Ca₃Ga₂P₄ (space group C2/c) was studied in DFT-r2SCAN, where its vibrational free energy at 50 K equals 38 meV per atom, its vibrational free energy at 100 K equals 35 meV per atom, its vibrational free energy at 200 K equals 19 meV per atom, its vibrational free energy at 298 K equals -6 meV per atom, its vibrational free energy at 600 K equals -126 meV per atom and its vibrational free energy at 1000 K equals -344 meV per atom.

Sr₅Ca₃Te₈ (space group R3̄m) was studied in r2SCAN+rVV10, where its vibrational free energy at 50 K equals 19 meV per atom, its vibrational free energy at 100 K equals 12 meV per atom, its vibrational free energy at 200 K equals -15 meV per atom, its vibrational free energy at 298 K equals -55 meV per atom, its vibrational free energy at 600 K equals -221 meV per atom and its vibrational free energy at 1000 K equals -500 meV per atom.